| compound | space group | system | method | remark | mean number of phonons emitted (Huang–Rhys factor) on relaxing in charge state +1 from the charge 0 geometry |
|---|---|---|---|---|---|
| alpha-quartz silicon dioxide | #154 | point defect F_i, M_tot = 0 μ_B at q = +1, M_tot = 1 μ_B at q = 0, metastable state at q = +1 | DFT-HSE06 | the same atoms are lower as another defect; one vibration describes it poorly; from an extrapolated curve; such values missed their lab check | 99 |